Simulation summary

CaLaAgF6 in P3, electrons by r2SCAN with spin–orbit coupling → 900 K Seebeck coefficient when doped to 1e+18 carriers per cubic centimeter -598 μV K⁻¹, 900 K Seebeck coefficient when doped to 1e+19 carriers per cubic centimeter -400 μV K⁻¹, 900 K Seebeck coefficient when doped to 1e+20 carriers per cubic centimeter -210 μV K⁻¹, 900 K Seebeck coefficient when doped to 1e+21 carriers per cubic centimeter -66 μV K⁻¹
Cd2GeSiP4 in No. 82, free carriers (electrons) by r2SCAN with spin–orbit coupling → 900 K Seebeck coefficient when doped to 1e+18 carriers per cubic centimeter -672 μV K⁻¹, 900 K Seebeck coefficient when doped to 1e+19 carriers per cubic centimeter -474 μV K⁻¹, 900 K Seebeck coefficient when doped to 1e+20 carriers per cubic centimeter -283 μV K⁻¹, 900 K Seebeck coefficient when doped to 1e+21 carriers per cubic centimeter -118 μV K⁻¹
MgSc2HfO6 in No. 146, free carriers (electrons) by HSE06 with spin–orbit coupling → 900 K Seebeck coefficient when doped to 1e+18 carriers per cubic centimeter -884 μV K⁻¹, 900 K Seebeck coefficient when doped to 1e+19 carriers per cubic centimeter -685 μV K⁻¹, 900 K Seebeck coefficient when doped to 1e+20 carriers per cubic centimeter -487 μV K⁻¹, 900 K Seebeck coefficient when doped to 1e+21 carriers per cubic centimeter -288 μV K⁻¹
2H-WSe2, free carriers (electrons) by HSE06 with spin–orbit coupling → 900 K Seebeck coefficient when doped to 1e+18 carriers per cubic centimeter -711 μV K⁻¹, 900 K Seebeck coefficient when doped to 1e+19 carriers per cubic centimeter -514 μV K⁻¹, 900 K Seebeck coefficient when doped to 1e+20 carriers per cubic centimeter -318 μV K⁻¹, 900 K Seebeck coefficient when doped to 1e+21 carriers per cubic centimeter -145 μV K⁻¹
Cd5(BO3)3F in Cm, holes by r2SCAN with spin–orbit coupling (remark: The holes are so heavy that they may hop rather than move in bands, which the calculation assumes) → 900 K Seebeck coefficient when doped to 1e+18 carriers per cubic centimeter 857 μV K⁻¹, 900 K Seebeck coefficient when doped to 1e+19 carriers per cubic centimeter 659 μV K⁻¹, 900 K Seebeck coefficient when doped to 1e+20 carriers per cubic centimeter 460 μV K⁻¹, 900 K Seebeck coefficient when doped to 1e+21 carriers per cubic centimeter 262 μV K⁻¹
Ba2TbSbO6 in No. 225, free holes by r2SCAN with spin–orbit coupling → 900 K Seebeck coefficient when doped to 1e+18 carriers per cubic centimeter 849 μV K⁻¹, 900 K Seebeck coefficient when doped to 1e+19 carriers per cubic centimeter 651 μV K⁻¹, 900 K Seebeck coefficient when doped to 1e+20 carriers per cubic centimeter 452 μV K⁻¹, 900 K Seebeck coefficient when doped to 1e+21 carriers per cubic centimeter 254 μV K⁻¹
In2Se2S in No. 109, free carriers (electrons) by r2SCAN with spin–orbit coupling → 900 K Seebeck coefficient when doped to 1e+18 carriers per cubic centimeter -466 μV K⁻¹, 900 K Seebeck coefficient when doped to 1e+19 carriers per cubic centimeter -272 μV K⁻¹, 900 K Seebeck coefficient when doped to 1e+20 carriers per cubic centimeter -110 μV K⁻¹
ThAgPO in No. 129, free carriers (electrons) by HSE06 with spin–orbit coupling → 900 K Seebeck coefficient when doped to 1e+18 carriers per cubic centimeter -93 μV K⁻¹, 900 K Seebeck coefficient when doped to 1e+19 carriers per cubic centimeter -220 μV K⁻¹, 900 K Seebeck coefficient when doped to 1e+20 carriers per cubic centimeter -105 μV K⁻¹
Ba3SrMo4O16 in P1, holes by HSE06 with spin–orbit coupling (remark: The holes are so heavy that they may hop rather than move in bands, which the calculation assumes) → 900 K Seebeck coefficient when doped to 1e+18 carriers per cubic centimeter 846 μV K⁻¹, 900 K Seebeck coefficient when doped to 1e+19 carriers per cubic centimeter 648 μV K⁻¹, 900 K Seebeck coefficient when doped to 1e+20 carriers per cubic centimeter 449 μV K⁻¹, 900 K Seebeck coefficient when doped to 1e+21 carriers per cubic centimeter 251 μV K⁻¹
Ba2GeTe2Se2 in P21/m, holes by r2SCAN with spin–orbit coupling (remark: The undoped crystal's own electrons and holes change the coefficient by 10 μV/K or more up to 10¹⁸ per cm³ at 900 K, and the second set's often at heavier doping and lower temperature too. Those values hang on the gap, and on giving electrons and holes the same relaxation time. r2SCAN usually makes a gap too narrow. HSE06 gives these bands a gap of 1.42 eV) → 900 K Seebeck coefficient when doped to 1e+18 carriers per cubic centimeter 531 μV K⁻¹, 900 K Seebeck coefficient when doped to 1e+19 carriers per cubic centimeter 389 μV K⁻¹, 900 K Seebeck coefficient when doped to 1e+20 carriers per cubic centimeter 204 μV K⁻¹, 900 K Seebeck coefficient when doped to 1e+21 carriers per cubic centimeter 66 μV K⁻¹
RuSbP in No. 31, free holes by r2SCAN with spin–orbit coupling (remark: The undoped crystal's own electrons and holes change the coefficient by 10 μV/K or more up to 10¹⁸ per cm³ at 300 K, up to 10²⁰ at 600 K and up to 10²⁰ at 900 K, and the second set's often at heavier doping and lower temperature too. Those values hang on the gap, and on giving electrons and holes the same relaxation time. r2SCAN usually makes a gap too narrow. HSE06 gives these bands a gap of 0.61 eV) → 900 K Seebeck coefficient when doped to 1e+18 carriers per cubic centimeter 1 μV K⁻¹, 900 K Seebeck coefficient when doped to 1e+19 carriers per cubic centimeter 26 μV K⁻¹, 900 K Seebeck coefficient when doped to 1e+20 carriers per cubic centimeter 193 μV K⁻¹, 900 K Seebeck coefficient when doped to 1e+21 carriers per cubic centimeter 173 μV K⁻¹
CrW3O12 in No. 1, free carriers (electrons) by r2SCAN with spin–orbit coupling → 900 K Seebeck coefficient when doped to 1e+18 carriers per cubic centimeter -834 μV K⁻¹, 900 K Seebeck coefficient when doped to 1e+19 carriers per cubic centimeter -636 μV K⁻¹, 900 K Seebeck coefficient when doped to 1e+20 carriers per cubic centimeter -438 μV K⁻¹, 900 K Seebeck coefficient when doped to 1e+21 carriers per cubic centimeter -238 μV K⁻¹
BaPt in No. 194, free holes by r2SCAN with spin–orbit coupling (remark: The undoped crystal's own electrons and holes change the coefficient by 10 μV/K or more up to 10²¹ per cm³ at 300 K, up to 10²¹ at 600 K and up to 10²¹ at 900 K, and the second set's often at heavier doping and lower temperature too. Those values, of which some even have their sign reversed, hang on the overlap, and on giving electrons and holes the same relaxation time. HSE06 gives these bands no gap) → 900 K Seebeck coefficient when doped to 1e+18 carriers per cubic centimeter -15 μV K⁻¹, 900 K Seebeck coefficient when doped to 1e+19 carriers per cubic centimeter -14 μV K⁻¹, 900 K Seebeck coefficient when doped to 1e+20 carriers per cubic centimeter -11 μV K⁻¹, 900 K Seebeck coefficient when doped to 1e+21 carriers per cubic centimeter 28 μV K⁻¹
RuAl2 in No. 139, free holes by r2SCAN with spin–orbit coupling (remark: The undoped crystal's own electrons and holes change the coefficient by 10 μV/K or more up to 10¹⁹ per cm³ at 300 K, up to 10²⁰ at 600 K and up to 10²⁰ at 900 K, and the second set's often at heavier doping and lower temperature too. Those values hang on the overlap, and on giving electrons and holes the same relaxation time. HSE06 gives these bands a gap of 0.45 eV) → 900 K Seebeck coefficient when doped to 1e+18 carriers per cubic centimeter 64 μV K⁻¹, 900 K Seebeck coefficient when doped to 1e+19 carriers per cubic centimeter 66 μV K⁻¹, 900 K Seebeck coefficient when doped to 1e+20 carriers per cubic centimeter 88 μV K⁻¹, 900 K Seebeck coefficient when doped to 1e+21 carriers per cubic centimeter 103 μV K⁻¹
Ga2AlAsTe3 in No. 8, free carriers (electrons) by HSE06 with spin–orbit coupling → 900 K Seebeck coefficient when doped to 1e+18 carriers per cubic centimeter -424 μV K⁻¹, 900 K Seebeck coefficient when doped to 1e+19 carriers per cubic centimeter -413 μV K⁻¹, 900 K Seebeck coefficient when doped to 1e+20 carriers per cubic centimeter -232 μV K⁻¹, 900 K Seebeck coefficient when doped to 1e+21 carriers per cubic centimeter -93 μV K⁻¹
Ca3Ni7B2 in R-3m, electrons by HSE06 with spin–orbit coupling → 900 K Seebeck coefficient when doped to 1e+18 carriers per cubic centimeter -23 μV K⁻¹, 900 K Seebeck coefficient when doped to 1e+19 carriers per cubic centimeter -23 μV K⁻¹, 900 K Seebeck coefficient when doped to 1e+20 carriers per cubic centimeter -25 μV K⁻¹, 900 K Seebeck coefficient when doped to 1e+21 carriers per cubic centimeter -33 μV K⁻¹
tetragonal TmAgTe2, free carriers (electrons) by HSE → 900 K Seebeck coefficient when doped to 1e+18 carriers per cubic centimeter -665 μV K⁻¹, 900 K Seebeck coefficient when doped to 1e+19 carriers per cubic centimeter -468 μV K⁻¹, 900 K Seebeck coefficient when doped to 1e+20 carriers per cubic centimeter -275 μV K⁻¹, 900 K Seebeck coefficient when doped to 1e+21 carriers per cubic centimeter -125 μV K⁻¹
Sc(NH3)Cl3 in No. 2, free carriers (electrons) by HSE06 with spin–orbit coupling → 900 K Seebeck coefficient when doped to 1e+18 carriers per cubic centimeter -796 μV K⁻¹, 900 K Seebeck coefficient when doped to 1e+19 carriers per cubic centimeter -598 μV K⁻¹, 900 K Seebeck coefficient when doped to 1e+20 carriers per cubic centimeter -399 μV K⁻¹, 900 K Seebeck coefficient when doped to 1e+21 carriers per cubic centimeter -202 μV K⁻¹
GeRuS in No. 31, free holes by r2SCAN with spin–orbit coupling (remark: The undoped crystal's own electrons and holes change the coefficient by 10 μV/K or more up to 10¹⁸ per cm³ at 600 K and up to 10¹⁹ at 900 K, and the second set's often at heavier doping and lower temperature too. Those values, of which some even have their sign reversed, hang on the gap, and on giving electrons and holes the same relaxation time. r2SCAN usually makes a gap too narrow. HSE06 gives these bands a gap of 1.34 eV) → 900 K Seebeck coefficient when doped to 1e+18 carriers per cubic centimeter -73 μV K⁻¹, 900 K Seebeck coefficient when doped to 1e+19 carriers per cubic centimeter 287 μV K⁻¹, 900 K Seebeck coefficient when doped to 1e+20 carriers per cubic centimeter 343 μV K⁻¹, 900 K Seebeck coefficient when doped to 1e+21 carriers per cubic centimeter 170 μV K⁻¹
GaTaO4 in C2/m, holes by r2SCAN with spin–orbit coupling → 900 K Seebeck coefficient when doped to 1e+18 carriers per cubic centimeter 850 μV K⁻¹, 900 K Seebeck coefficient when doped to 1e+19 carriers per cubic centimeter 652 μV K⁻¹, 900 K Seebeck coefficient when doped to 1e+20 carriers per cubic centimeter 453 μV K⁻¹, 900 K Seebeck coefficient when doped to 1e+21 carriers per cubic centimeter 256 μV K⁻¹
Cu2MgSiSe2S2 in No. 42, free holes by HSE06 with spin–orbit coupling → 900 K Seebeck coefficient when doped to 1e+18 carriers per cubic centimeter 762 μV K⁻¹, 900 K Seebeck coefficient when doped to 1e+19 carriers per cubic centimeter 564 μV K⁻¹, 900 K Seebeck coefficient when doped to 1e+20 carriers per cubic centimeter 370 μV K⁻¹, 900 K Seebeck coefficient when doped to 1e+21 carriers per cubic centimeter 196 μV K⁻¹
BiIn2Te4 in No. 126, free carriers (electrons) by r2SCAN with spin–orbit coupling (remark: The undoped crystal's own electrons and holes change the coefficient by 10 μV/K or more up to 10¹⁸ per cm³ at 600 K and up to 10¹⁹ at 900 K, and the second set's often at heavier doping and lower temperature too. Those values, of which some even have their sign reversed, hang on the gap, and on giving electrons and holes the same relaxation time. r2SCAN usually makes a gap too narrow. HSE06 gives these bands a gap of 1.17 eV) → 900 K Seebeck coefficient when doped to 1e+18 carriers per cubic centimeter 307 μV K⁻¹, 900 K Seebeck coefficient when doped to 1e+19 carriers per cubic centimeter -438 μV K⁻¹, 900 K Seebeck coefficient when doped to 1e+20 carriers per cubic centimeter -346 μV K⁻¹, 900 K Seebeck coefficient when doped to 1e+21 carriers per cubic centimeter -150 μV K⁻¹
AgMgInF6 in P42nm, electrons by HSE06 with spin–orbit coupling → 900 K Seebeck coefficient when doped to 1e+18 carriers per cubic centimeter -554 μV K⁻¹, 900 K Seebeck coefficient when doped to 1e+19 carriers per cubic centimeter -357 μV K⁻¹, 900 K Seebeck coefficient when doped to 1e+20 carriers per cubic centimeter -172 μV K⁻¹
AlB2-type ZrB2 in No. 191, free holes by HSE06 with spin–orbit coupling → 900 K Seebeck coefficient when doped to 1e+18 carriers per cubic centimeter -29 μV K⁻¹, 900 K Seebeck coefficient when doped to 1e+19 carriers per cubic centimeter -29 μV K⁻¹, 900 K Seebeck coefficient when doped to 1e+20 carriers per cubic centimeter -30 μV K⁻¹, 900 K Seebeck coefficient when doped to 1e+21 carriers per cubic centimeter -32 μV K⁻¹
TlAgI2 in No. 140, free holes by HSE06 with spin–orbit coupling → 900 K Seebeck coefficient when doped to 1e+18 carriers per cubic centimeter 638 μV K⁻¹, 900 K Seebeck coefficient when doped to 1e+19 carriers per cubic centimeter 441 μV K⁻¹, 900 K Seebeck coefficient when doped to 1e+20 carriers per cubic centimeter 260 μV K⁻¹, 900 K Seebeck coefficient when doped to 1e+21 carriers per cubic centimeter 132 μV K⁻¹
CuInS2 in No. 33, free holes by HSE06 with spin–orbit coupling → 900 K Seebeck coefficient when doped to 1e+18 carriers per cubic centimeter 722 μV K⁻¹, 900 K Seebeck coefficient when doped to 1e+19 carriers per cubic centimeter 530 μV K⁻¹, 900 K Seebeck coefficient when doped to 1e+20 carriers per cubic centimeter 334 μV K⁻¹, 900 K Seebeck coefficient when doped to 1e+21 carriers per cubic centimeter 153 μV K⁻¹
zircon-type ScAsO4 in No. 141, free carriers (electrons) by HSE06 with spin–orbit coupling → 900 K Seebeck coefficient when doped to 1e+18 carriers per cubic centimeter -583 μV K⁻¹, 900 K Seebeck coefficient when doped to 1e+19 carriers per cubic centimeter -387 μV K⁻¹, 900 K Seebeck coefficient when doped to 1e+20 carriers per cubic centimeter -209 μV K⁻¹, 900 K Seebeck coefficient when doped to 1e+21 carriers per cubic centimeter -104 μV K⁻¹
Bi2O2S in No. 139, free holes by r2SCAN with spin–orbit coupling (remark: The undoped crystal's own electrons and holes change the coefficient by 10 μV/K or more up to 10¹⁹ per cm³ at 900 K, and the second set's often at heavier doping and lower temperature too. Those values hang on the gap, and on giving electrons and holes the same relaxation time. r2SCAN usually makes a gap too narrow. HSE06 gives these bands a gap of 1.27 eV) → 900 K Seebeck coefficient when doped to 1e+18 carriers per cubic centimeter 223 μV K⁻¹, 900 K Seebeck coefficient when doped to 1e+19 carriers per cubic centimeter 643 μV K⁻¹, 900 K Seebeck coefficient when doped to 1e+20 carriers per cubic centimeter 462 μV K⁻¹, 900 K Seebeck coefficient when doped to 1e+21 carriers per cubic centimeter 261 μV K⁻¹
cubic SiAs2, free holes by r2SCAN with spin–orbit coupling (remark: The undoped crystal's own electrons and holes change the coefficient by 10 μV/K or more up to 10²¹ per cm³ at 300 K, up to 10²¹ at 600 K and up to 10²¹ at 900 K, and the second set's often at heavier doping and lower temperature too. Those values hang on the overlap, and on giving electrons and holes the same relaxation time. r2SCAN can close a real gap. HSE06 gives these bands no gap) → 900 K Seebeck coefficient when doped to 1e+18 carriers per cubic centimeter 11 μV K⁻¹, 900 K Seebeck coefficient when doped to 1e+19 carriers per cubic centimeter 11 μV K⁻¹, 900 K Seebeck coefficient when doped to 1e+20 carriers per cubic centimeter 11 μV K⁻¹, 900 K Seebeck coefficient when doped to 1e+21 carriers per cubic centimeter 12 μV K⁻¹
Ca2NF in No. 227, free carriers (electrons) by r2SCAN with spin–orbit coupling → 900 K Seebeck coefficient when doped to 1e+18 carriers per cubic centimeter -554 μV K⁻¹, 900 K Seebeck coefficient when doped to 1e+19 carriers per cubic centimeter -357 μV K⁻¹, 900 K Seebeck coefficient when doped to 1e+20 carriers per cubic centimeter -176 μV K⁻¹, 900 K Seebeck coefficient when doped to 1e+21 carriers per cubic centimeter -93 μV K⁻¹
YVO2(SeO3)2 in No. 39, free holes by r2SCAN with spin–orbit coupling → 900 K Seebeck coefficient when doped to 1e+18 carriers per cubic centimeter 684 μV K⁻¹, 900 K Seebeck coefficient when doped to 1e+19 carriers per cubic centimeter 490 μV K⁻¹, 900 K Seebeck coefficient when doped to 1e+20 carriers per cubic centimeter 292 μV K⁻¹, 900 K Seebeck coefficient when doped to 1e+21 carriers per cubic centimeter 98 μV K⁻¹
stannite Cu2ZnGeS4 in No. 121, free holes by HSE06 with spin–orbit coupling → 900 K Seebeck coefficient when doped to 1e+18 carriers per cubic centimeter 724 μV K⁻¹, 900 K Seebeck coefficient when doped to 1e+19 carriers per cubic centimeter 527 μV K⁻¹, 900 K Seebeck coefficient when doped to 1e+20 carriers per cubic centimeter 333 μV K⁻¹, 900 K Seebeck coefficient when doped to 1e+21 carriers per cubic centimeter 165 μV K⁻¹